DFT results

| crystal | symmetry | measured | functional | enthalpy of formation [eV atom⁻¹] |
|---|---|---|---|---|
| orthorhombic ordered Ba₀.₇₅Ca₀.₂₅O | Amm2 | - | r2SCAN | -2.8 |
| tetragonal BiAl₂Se₄ | P4/nnc | - | r²SCANh | -0.9 |
| tetragonal YGeO | P4/nmm | - | r2SCAN | -2.3 |
| monoclinic Ba₂SrUO₆ | P2₁/c | Ba2SrUO6 (perovskite type): formation enthalpy -3257.3 kJ/mol (298.15 K, solution calorimetry) | r²SCAN+rVV10 | -3.4 |
| high-temperature clinopyroxene LiCrSi₂O₆ | - | - | HSE06 | -2.7 |
| Ti15VS32 | C2/m | - | r²SCANh | -1.5 |
| tetragonal K₂MnCl₂F₄ | I4/mmm | - | r²SCAN+U+rVV10 | -2.5 |
| Ni2Si3 | Pnma | - | r2SCAN | -0.2 |